DFT results

When In3GaSb4 (Pm-3m) is calculated with SevenNet-0 (machine-learned potential), the Debye characteristic temperature from elastic data is 179.6 K. We ran r2SCAN meta-GGA on Ca_{Ir} in D019 MoIr3 (1 in 18) and found that its substitution energy is 2.70 eV. When the Sr2AuCu (010) surface (P2_1/m) (8.9 Å film) is calculated with HSE06 hybrid DFT, the DOS within ~0.2 eV of EF is 0.391 states/eV per atom. When the Sr2ZnPAs (110) surface (Cmc2_1) (16.3 Å film) is calculated with HSE06 hybrid DFT, the ionization potential (IP) is 3.00 eV. When Cs_{Ba} in BaPtBi (P-6m2) (1 in 8) is calculated with GGA-PBEsol, the DOS within ~0.4 eV of EF is 0.591 states/eV per atom. When Nb_{W} (q = 0) (next to 2 Nb, 2 Ta and 4 W) in Ta3Nb2W5 (P2/m) (40-atom cell, from the pure elements) is calculated with HSE06 hybrid DFT (remark: doubtful: it includes the strain energy of another functional's geometry), the ΔEf is 0.13 eV. We ran GGA-PBEsol on PtAuSn4 (P4/mmm) and found that its wavenumber of the lowest-lying optical phonon at the Brillouin zone centre (negative if imaginary) is 48.21 cm-1. When V_{O} (q = 0) (next to 3 Li and 3 Ta) in lithium orthotantalate (Li3TaO4) (I-43m) (32-atom cell, from the pure elements) is calculated with SevenNet-l3i5 (machine-learned potential), the ΔEf is 6.25 eV. We ran vdW-DF2 on a freestanding sheet of Sb3AsSe6 (P2_1/m) (1 layer) and found that its electron affinity χ is 4.65 eV. We ran r2SCAN meta-GGA on Zr8Pd5Pt3Sn2Ge2Si4 (Cm) and found that its E_form is -0.95 eV per atom. When As_{Bi} in Zr6BiSb (Pm-3) (1 in 4) is calculated with GGA-PBEsol, the substitution energy is -0.83 eV. When ScPdSn (P-62m) is calculated with PET-OMAD-S (machine-learned potential), the polycrystalline shear modulus in the Voigt-Reuss-Hill approximation is 46.81 GPa, the VRH-averaged elastic modulus E is 123.0 GPa, the c11 is 187.5 GPa, the c12 is 77.99 GPa, the c13 is 92.44 GPa and the c33 is 116.6 GPa. We ran r2SCAN meta-GGA on Ga_{As} in Sc2AsO (R-3m) (1 in 7) and found that its length of lattice vector a is 3.477 angstrom, its lattice constant c is 17.65 angstrom, its ⟨dNN⟩ (dopant site, 6-fold coordination) is 2.680 angstrom and its volumetric strain based on volume per atom is -0.174 %. When V_{Ru} (q = 0) (next to 8 Ru, 2 Ta and 2 Ti) in TiTaRu6 (P4/mmm) (32-atom cell, from the pure elements) is calculated with GGA-PBEsol, the ΔEf is 2.19 eV. We ran DFT-LDA on Au_{Ni} in RuPt2NiAl4 (I4/mmm) (1 in 4) and found that its DOS within ~0.4 eV of EF is 0.341 states/eV per atom. When the Mg2Zn3SSe4 (11-20) surface (R3m) (8.0 Å film) is calculated with HISS, the electron affinity χ is 3.16 eV.